Simulation summary

[r²SCAN] Sr2SnAgN [P4/mmm]: heat of formation = -0.33 eV per atom